DFT results

We ran r2SCAN on PtAg3 (P63/mmc) (started as Cmcm) and found that its incompressibility is 116 GPa.

We ran rev-vdW-DF2 on cubic ordered Hf0.75Ti0.25O2 (Pm-3m) and found that its incompressibility is 258 GPa.

When HfZrAg (I4mm) is calculated with PBEsol, the incompressibility is 119 GPa.

When tetragonal AlGa2YN4 (I-4) is calculated with SevenNet-l3i5 (machine-learned potential), the incompressibility is 149 GPa.

We ran PET-OMat-S (machine-learned potential) on tetragonal Ni2MnAlC (P4/mmm) and found that its incompressibility is 222 GPa.

When face-centered cubic Rn (relaxed from fcc) is calculated with BEEF-vdW, the incompressibility is 3 GPa.

We ran r2SCAN on cubic AgNi4La (F-43m) and found that its incompressibility is 133 GPa.

When Fe5RhNi2 (I4/mmm) is calculated with MACE-MPA-0 (machine-learned potential), the incompressibility is 158 GPa.

We ran PBEsol on tetragonal CaRb2F2I2 (I4/mmm) and found that its incompressibility is 20 GPa.

We ran EAM (force field) on tetragonal Ni12Pt3Fe (P4/mmm) and found that its incompressibility is 197 GPa.

We ran PET-OMat-S (machine-learned potential) on orthorhombic Zn2PtCe (Cmcm) and found that its incompressibility is 85 GPa.

We ran PBEsol on trigonal Zn2TlNaP2 (P-3m1) and found that its incompressibility is 47 GPa.

We ran LDA on cubic Al2NiPt (Fm-3m) and found that its incompressibility is 207 GPa.

We ran PET-OMAD-S (machine-learned potential) on rhombohedral ordered CdS0.4Te0.6 (R-3m) and found that its incompressibility is 62 GPa.

We ran PET-OMat-S (machine-learned potential) on Sr3PtIn3Sn2 (P-62m) and found that its incompressibility is 43 GPa.

We ran r2SCAN on trigonal Lu4AgLi3Se8 (P-3m1) and found that its incompressibility is 50 GPa.